First-principles data

| formula | space group | system | functional | remark | N(E) within ~0.4 eV of E$_{F}$ [states/eV per atom] |
|---|---|---|---|---|---|
| La$_{4}$SbN$_{2}$ | P2$_{1}$/m | neutral antimony vacancy defect, 28-atom cell | r2SCAN meta-GGA | - | 0.680 |
| Hf$_{3}$GaO | Cmcm | - | SOGGA | - | 0.498 |
| Hf$_{6}$Ir$_{5}$Rh | P$\bar{1}$ | neutral iridium-on-hafnium antisite (site 1 of 3), 24-atom cell | MS-B86bl | - | 0.508 |
| ordered FeGe$_{0.5}$Si$_{0.5}$ | P4/mmm | - | GGA-PBEsol | doubtful: the average over energy may be far from the value at the Fermi level itself, and can even change the other way | 0.516 |